Task: estimate the r2SCAN (VASP) result for Sb on As's site at the coherent twin boundary on (111) in GaAs in F-43m (a rotation twin, charge 0) (remark: not checked against measurements; no larger than its uncertainty).
Answer: change in the fault energy per 1% of sites (of the As sites, estimated for a dilute random solution) 0.0 mJ/m²

Q: What does rev-vdW-DF2 give for the band of the Si-H stretch of SiH bonded to three C (one mode per cell) at the reacting site before the step SiH3(g) + H* → SiH4(g) (at a surface Si atom) on H-covered 4H-SiC(0001) (1.0 nm² cell)?
A: The harmonic wavenumber is 2103 cm-1.

Q: What does r2SCAN+rVV10 give for the reaction RuCp2 → C10H9Ru* + H* (by C-H scission, on the surface's metal atoms; RuCp2 = bis(cyclopentadienyl)ruthenium) on pristine (100) surface of TiN (1.16 nm² supercell) (remark: this method missed its lab check on barriers)?
A: The activation barrier (from the adsorbed state) is 1.51 eV and the transition-state energy (relative to the separated reactants) is 0.74 eV.

Task: estimate the r2SCAN+rVV10 result for Pt_2 on clean β-Si3N4(0001) (lowest-energy structure found, unreacted with the surface) (remark: this method missed its lab check; the surface is metastable, as it has a lower form).
Answer: binding energy per atom against isolated adatoms (positive if bound) 0.22 eV, energy to detach one atom as an isolated adatom 0.45 eV, energy per atom relative to the bulk metal 0.29 eV and binding energy per atom against free atoms (positive if bound) 5.82 eV

Task: estimate the r²SCAN result for the hcp Ru(0001) / D513 Pd2Al3(11-20) junction (stack given from the bottom up, 12/2 in-plane cell matching, maximum strain 2.4%, parallel close-packed rows) (remark: an idealized interface).
Answer: interlayer spacing (between the lower Ru and the upper Pd2Al3) 2.24 Å, shortest Ru-Al distance (between the lower Ru and the upper Pd2Al3) 2.54 Å and shortest Ru-Pd distance (between the lower Ru and the upper Pd2Al3) 2.71 Å

Q: What does HISS give for Cl on S's site near the interface of amorphous HfO2 on monolayer MoS2 (z = 1.3 Å into the MoS2 monolayer, with z = 0 at interface 1) (remark: one site in one model; includes a wider rearrangement of the stack; a broken-symmetry spin state; its depth differs with its charge; the same calculation in HSE06 missed its lab check)?
A: The transition level above valence band of monolayer MoS2 (+1/-2) is 1.68 eV, the transition level above valence band of monolayer MoS2 (0/-2) is 1.75 eV and the transition level above valence band of monolayer MoS2 (-2/-3) is 1.92 eV.

Q: What does ωB97X-D3(BJ) give for gaseous CrI (name: chromium monoiodide)?
A: The Cr-I distance is 2.539 Å.

Q: What does transition-state theory on r2SCAN+rVV10 give for the reaction Hacac → C5H7O2* + H* (by C-H scission; Hacac = acetylacetone (enol)) on non-crystalline RuO2 skin on Ru(0001) carrying 3.8 OH groups per nm² (native oxide of ruthenium, modelled) (surface cell area 1.57 nm², p = 10 Pa) (remark: this method missed its lab check on sticking probabilities; a structure isn't fully relaxed; its electronic state is in doubt; one patch of a glass that a learned potential made; the path was followed in a higher electronic state; the product can fall back, so it assumes a further step that takes 1 s; with estimated vibrations)?
A: The log10 of the net rate per site in s⁻¹, ignoring competing reactions (150 °C) is -1.3, the log10 of the net rate per site in s⁻¹, ignoring competing reactions (250 °C) is -3.0, the log10 of the net rate per site in s⁻¹, ignoring competing reactions (350 °C) is -4.9 and the log10 of the net rate per site in s⁻¹, ignoring competing reactions (450 °C) is -6.3.

Task: estimate the scalar-relativistic r2SCAN result for a single gas-phase pair of neutral B and Mg atoms (lowest-energy state found, separate α and β spatial orbitals).
Answer: expectation value of S² (0.3 Å apart) 3.75, expectation value of S² (0.35 Å apart) 3.75, expectation value of S² (0.4 Å apart) 3.75, expectation value of S² (0.45 Å apart) 3.75, expectation value of S² (0.5 Å apart) 3.75 and expectation value of S² (0.6 Å apart) 3.75

Q: What does transition-state theory on r2SCAN+rVV10 give for the reaction Si-CH3 + NH3 → Si-NH2 + CH4 of one molecule with one Si-CH3 bond in non-crystalline SiCN hydrogenated to 39 at.% H (cell formula Si36N22C28H54) (one typical bond, r = 1.87 Å, θ(Si–C–X) = 110°/111°/113°, nearest neighbors of attacked Si: 2 N and 2 C, of leaving C: 3 H and 1 Si) (remark: not checked against measurements; the glass is a bond-switching model; no tunnelling or back reaction)?
A: The log10 of the prefactor in s⁻¹ (including the zero-point term, 25 °C) is 15.1, the log10 of the rate constant in s⁻¹ (once the molecule is beside the bond, 400 °C) is 0.6, the log10 of the rate per bond in s⁻¹ (in equilibrium with the gas at 1 bar, 400 °C) is -9.8, the log10 of the prefactor in s⁻¹ (including the zero-point term, 400 °C) is 13.8, the log10 of the rate constant in s⁻¹ (once the molecule is beside the bond, 900 °C) is 5.9 and the log10 of the rate per bond in s⁻¹ (in equilibrium with the gas at 1 bar, 900 °C) is -3.2.

Q: What does PBE0-D3(BJ)//ωB97X-D3(BJ) give for gaseous Mo(OH)2F2 (remark: the singlet is spin-contaminated, so the true gap may be twice this)?
A: The energy of the singlet relative to the triplet is 36.3 kJ/mol.

Task: estimate the collision-limit rate theory on PW6B95-D3(BJ)//ωB97X-D3(BJ) result for the gas-phase reaction CuCl + CH3OH → Cu(CH3O) + HCl (remark: the same calculation in ωB97M-V missed its lab check on rates; no saddle was found, and the real rate may be far lower; the pair may be trapped as a complex).
Answer: log10 of an upper bound on the rate constant in cm³ molecule⁻¹ s⁻¹ (100 °C, high-pressure limit) -27.7, log10 of an upper bound on the rate constant in cm³ molecule⁻¹ s⁻¹ (200 °C, high-pressure limit) -23.8, log10 of an upper bound on the rate constant in cm³ molecule⁻¹ s⁻¹ (300 °C, high-pressure limit) -21.2 and log10 of an upper bound on the rate constant in cm³ molecule⁻¹ s⁻¹ (400 °C, high-pressure limit) -19.4